Simulation summary

We ran LAK on r2SCAN geometries on a Ga atom (bonded to 5 O; to 6 O without the defect; 4.00 Å from the defect) at an O vacancy holding one H (charge -1; as H on metal; the missing O was bonded to 4 In; nearest metals In at 1.9 Å, In at 2.4 Å, In at 2.7 Å, In at 2.9 Å and In at 3.5 Å) in amorphous mixed oxide of indium, gallium and zinc in the atomic proportions 2:1:1 (remark: such values missed their lab check; a learned potential made the glass; it may ionize in a larger cell; metals trap two of the electrons, and in HSE06 such forms are almost never as stable as charge +1; the sign means little, as η is near 1) and found that its quadrupole coupling C_Q of ⁷¹Ga is -7.2 MHz. When a Ga atom (bonded to 4 O at 1.82 to 1.92 Å) in a-InGaZnO₄ model prepared by cooling at 270 K/ps (quenched structure 5, no defects) is calculated with DFT-r2SCAN (remark: such values missed their lab check; a learned potential made the glass), the quadrupole coupling C_Q of ⁷¹Ga is 16.4 MHz and the field-gradient asymmetry η is 0.16. When a Ga atom (bonded to 4 O at 1.83 to 1.88 Å) in amorphous mixed oxide of indium, gallium and zinc in the atomic proportions 1:1:2 (quenched structure 3, no defects) is calculated with r2SCAN with semicore states (remark: such values missed their lab check; a learned potential made the glass), the quadrupole coupling C_Q of ⁷¹Ga is 10.5 MHz. We ran HSE06 on r2SCAN geometries on a Ga atom (bonded to 4 O; to 5 O without the defect; 3.10 Å from the defect) at interstitial H (charge -1; as a hydroxyl; nearest metals Ga at 2.0 Å, Ga at 2.5 Å, Ga at 2.5 Å, Ga at 3.1 Å and Ga at 3.7 Å) in amorphous-phase Ga₂O₃ (remark: such values missed their lab check; a learned potential made the glass; metals trap two of the electrons, and in HSE06 such forms are almost never as stable as charge +1) and found that its quadrupole coupling C_Q of ⁷¹Ga is 21.8 MHz. We ran LAK on r2SCAN geometries on a Ga atom (bonded to 4 O; 3.73 Å from the defect) at interstitial H (charge -1; as a hydroxyl; nearest metals Ga at 2.2 Å, Ga at 2.4 Å, Zn at 2.4 Å, Zn at 2.6 Å and Zn at 2.7 Å) in amorphous Ga-Zn oxide (Ga:Zn = 1:1) (remark: such values missed their lab check; a learned potential made the glass; metals trap two of the electrons, and in HSE06 such forms are almost never as stable as charge +1; includes a lasting rearrangement of the glass) and found that its quadrupole coupling C_Q of ⁷¹Ga is 20.1 MHz. We ran HSE06 on r2SCAN geometries on a Ga atom (neighbours O at 1.89, 1.90, 1.93 and 2.20 Å; H at 1.55 Å; nearest metal Ga at 2.69 Å; 1.55 Å from the defect) at an O vacancy holding one H (charge -1; as H on metal; the missing O was bonded to 3 Ga; nearest metals Ga at 2.1 Å, Ga at 2.2 Å, Ga at 2.3 Å, Ga at 3.1 Å and Ga at 3.7 Å) in amorphous In-Ga-O with In:Ga = 1:5 (remark: such values missed their lab check; a learned potential made the glass; metals trap two of the electrons, and in HSE06 such forms are almost never as stable as charge +1; includes a lasting rearrangement of the glass) and found that its quadrupole coupling C_Q of ⁷¹Ga is -31.4 MHz and its field-gradient asymmetry η is 0.51. We ran DFT-r2SCAN on a Ga atom (bonded to 4 O; 3.98 Å from the defect) at interstitial H (charge +1; as a hydroxyl; nearest metals Ga at 2.2 Å, Ga at 2.3 Å, Ga at 2.6 Å, Ga at 2.8 Å and Ga at 3.4 Å) in amorphous Ga-Zn-O with Ga:Zn = 2:1 (remark: such values missed their lab check; a learned potential made the glass) and found that its quadrupole coupling C_Q of ⁷¹Ga is -10.6 MHz and its field-gradient asymmetry η is 0.87. When a Ga atom (bonded to 4 O at 1.85 to 1.88 Å) in amorphous mixed oxide of indium, gallium and zinc in the atomic proportions 5:1:6 (quenched structure 3, no defects) is calculated with r2SCAN with semicore states (remark: such values missed their lab check; a learned potential made the glass), the quadrupole coupling C_Q of ⁷¹Ga is -12.6 MHz. When a Ga atom (bonded to 4 O; 3.70 Å from the defect) at interstitial H (charge -1; as H on metal; nearest metals Ga at 1.7 Å, In at 2.0 Å, Ga at 2.7 Å, In at 3.3 Å and In at 3.3 Å) in amorphous In-Ga oxide (In:Ga = 1:1) is calculated with LAK on r2SCAN geometries (remark: such values missed their lab check; a learned potential made the glass; usually not the lowest form at this charge; the sign means little, as η is near 1), the quadrupole coupling C_Q of ⁷¹Ga is 12.5 MHz. When a Ga atom (bonded to 5 O at 1.86 to 2.06 Å) (the lower in coupling of 2 such) in amorphous In-Ga-O with In:Ga = 1:2 (quenched structure 1, no defects) is calculated with DFT-r2SCAN (remark: such values missed their lab check; a learned potential made the glass), the quadrupole coupling C_Q of ⁷¹Ga is -21.7 MHz and the field-gradient asymmetry η is 0.48. We ran LAK on r2SCAN geometries on a Ga atom (bonded to 4 O at 1.81 to 1.95 Å) in amorphous mixed oxide of indium, gallium and zinc in the atomic proportions 2:2:1 (quenched structure 3, no defects) (remark: such values missed their lab check; a learned potential made the glass) and found that its quadrupole coupling C_Q of ⁷¹Ga is 18.0 MHz. We ran DFT-r2SCAN on a Ga atom (bonded to 4 O at 1.81 to 1.90 Å) (the higher in coupling of 2 such) in amorphous In-Ga-Zn oxide (In:Ga:Zn = 2:3:1) (defect-free, quenched sample 2) (remark: such values missed their lab check; a learned potential made the glass) and found that its quadrupole coupling C_Q of ⁷¹Ga is 19.5 MHz and its field-gradient asymmetry η is 0.25.